{"formula": "TiNiGe", "case": "thin (110)-oriented layer, about 8 Å thick, orientation given in the ordered crystal's axes, with silicon in place of the outermost germanium", "xc": "optB86b-vdW", "conduction band minimum below the vacuum level [eV]": 4.16}
{"formula": "tetragonal Cs4Cl3Br", "sg": "I4/mmm, no. 139", "case": "(100) surface plane, 3.5 Å thick film", "xc": "HLE17", "conduction band minimum below the vacuum level [eV]": 1.40}
{"formula": "GeP", "sg": "R3m", "case": "sheet, 2 layers", "xc": "PBEsol+D3", "remark": "doubtful", "conduction band minimum below the vacuum level [eV]": 4.58}
{"formula": "trigonal MgZnS2", "sg": "P3m1, no. 156", "case": "(11-20) surface plane, 3.9 Å thick film", "xc": "PBEsol", "conduction band minimum below the vacuum level [eV]": 3.18}
{"formula": "Sb4S3Te3", "sg": "P2/m", "case": "sheet, 3 layers", "xc": "rVV10", "remark": "doubtful: the cells may differ in a second way, such as a distortion that only some of them made, so their differences needn't come from the stated change", "conduction band minimum below the vacuum level [eV]": 5.11}
{"formula": "CaMgCu2P2", "sg": "P-3m1", "case": "(11-20) surface, 3.9 Å film", "xc": "PBEsol", "conduction band minimum below the vacuum level [eV]": 3.72}
{"formula": "monoclinic Ga3PAs2", "sg": "C2, no. 5", "case": "(100) surface plane, 5.9 Å thick film", "xc": "r2SCAN", "conduction band minimum below the vacuum level [eV]": 4.80}
{"formula": "orthorhombic SrPb2F6", "sg": "Immm, no. 71", "case": "(001) surface plane, 6.2 Å thick film", "xc": "HSE06", "conduction band minimum below the vacuum level [eV]": 1.70}
{"formula": "trigonal InAl3P2Sb2", "sg": "P3m1, no. 156", "case": "(11-20) surface plane, 10.4 Å thick film", "xc": "HSE06", "conduction band minimum below the vacuum level [eV]": 3.75}
{"formula": "SrS3", "sg": "P-421m", "case": "(100) surface, 10.0 Å film", "xc": "PBEsol", "conduction band minimum below the vacuum level [eV]": 4.01}
{"formula": "orthorhombic aluminium orthovanadate", "sg": "Cmcm, no. 63", "case": "(110) surface plane, 4.5 Å thick film", "xc": "WC", "conduction band minimum below the vacuum level [eV]": 6.34}
{"formula": "AgGaOS", "sg": "P21/c", "case": "(001) surface, 5.8 Å film", "xc": "PBEsol", "conduction band minimum below the vacuum level [eV]": 4.16}